DFT results

compound, space group, method, distance between the nearest strontium and phosphorus atoms [Å], distance between the nearest strontium and gold atoms [Å]
Sr6Au5P, Immm, r2SCAN, 3.21, 3.23